DFT results

Within PBE0-D3(BJ)//ωB97X-D3(BJ), the gas-phase dissociative ionization e⁻ + AlMe3(CO) → AlMe2(CO)⁺ + CH3 + 2 e⁻ (remark: not checked against measurements) is found to have a thermochemical reaction threshold ΔE(0 K) of 9.19 eV. Within r2SCAN-D4//ωB97X-D3(BJ), the gas-phase dissociative electron attachment e⁻ + CH2=NH → H2CN⁻ + H (parent molecule: methanimine) (remark: not checked against measurements) is found to have a thermochemical reaction threshold ΔE(0 K) of 3.12 eV. the gas-phase dissociative electron attachment e⁻ + SiMe4 → SiMe3 + CH3⁻ was studied in B2GP-PLYP-D3(BJ)//ωB97X-D3(BJ) (remark: not checked against measurements), where its thermochemical reaction threshold ΔE(0 K) equals 3.90 eV. the dissociative attachment process e + TaO(NH2) → O + Ta(NH2)⁻ in the gas phase was studied in CCSD(T)//ωB97X-D3(BJ) (remark: not checked against measurements), where its thermochemical reaction threshold ΔE(0 K) equals 7.83 eV.